Q: What does r2SCAN give for Hf4SnS8 (R-3m)?
A: The width of the hyperbolic region is 0.89 eV and the mean imaginary dielectric constant ε₂ due to interband transitions at wavelengths of 800 to 2500 nm is 2.2.

Task: estimate the r2SCAN result for In₄Pd₂Mg (R-3m, no. 166).
Answer: width of the hyperbolic region 0.00 eV and mean imaginary dielectric constant ε₂ due to interband transitions at wavelengths of 800 to 2500 nm 42